Simulation summary

| Crystal | Symmetry | Theory | Energy by which the lowest direct gap exceeds the band gap with the DD-r2SCANH functional [eV] |
|---|---|---|---|
| WSi2N4 | R3m, #160 | DD-r2SCANH with spin-orbit coupling | 0.15 |
| Ga3F8 | I4/mmm | DD-r2SCANH with spin-orbit coupling | 0.06 |